DFT results

compound  symmetry  case  functional  remark  calculated bandgap [eV]  experiment
SbInO3  R3c, No. 161  -  r2SCAN50  doubtful  7.7  -
Pb3SnSeTe3  P4/mmm, No. 123  +3% biaxial strain in the (001) plane  HISS+SOC  -  0.3  -
CdHg2Zn2Se5  I-4m2  +1% biaxial strain in the (001) plane  PBEsol  -  0.0  -
beta-tin  -  -  WC  -  0.0  band gap = 0 eV (a metal, no gap)
ordered CrS1.5Se0.5  P3m1, No. 156  at 6 GPa  HSE06+D3(BJ)  -  0.4  -
Zr2Rh3Si  R-3m, No. 166  -  PBEsol+SOC  -  0.0  -
La2Rh  R-3m, No. 166  -2.4% biaxial strain in the (0001) plane  LDA  doubtful: it relaxed to a cell whose proportions differ from the given one's by over 8%  0.0  -
ordered Mg0.75Zn0.25O  P3m1, No. 156  -2% uniaxial strain along [0001]  HSE06  -  3.8  -